Computed values

C on Al's site next to interstitial H in α-Al2O3 (R-3c) (charge +2, atom: O with 1 C at 1.29 Å and 2 Al at 1.98 to 1.99 Å, 1.3 Å from the defect) was studied in r2SCAN ΔSCF (remark: such values missed their lab check), where its O 1s core-level shift relative to the perfect crystal equals 3.38 eV, its initial-state component of the oxygen 1s XPS chemical shift, referenced to the defect-free host equals 3.32 eV and its core-hole screening component of the oxygen 1s XPS chemical shift vs. the defect-free crystal equals 0.06 eV. Within harmonic transition-state theory on optB88-vdW//rev-vdW-DF2, the decomposition of surface-bound CH₃N(CH₃)CH₂CN(CH₃)CH₃ to surface-bound CH₃N(CH₂)CH₂CN(CH₃)CH₃ and hydrogen adatom on Ni(111) (remark: the same calculation in rev-vdW-DF2 missed its lab check on barriers) is found to have a log10 of the forward rate constant in s⁻¹ at 200 °C of 5.2, a log10 of the forward rate constant in s⁻¹ at 300 °C of 6.5, a log10 of the forward rate constant in s⁻¹ at 400 °C of 7.5 and a base-10 logarithm of the per-site reverse rate constant in s⁻¹ at 300 °C and unit coverages of 5.4.